First-principles data

hexagonal Ag5Al (P-62m) was studied in r²SCAN, where its Im ε_inter at ħω = 0.5 eV equals 23, its Im ε_inter at ħω = 0.75 eV equals 32, its Im ε_inter at ħω = 1 eV equals 39, its Im ε_inter at ħω = 1.25 eV equals 44, its Im ε_inter at ħω = 1.5 eV equals 28 and its Im ε_inter at ħω = 2 eV equals 6.6.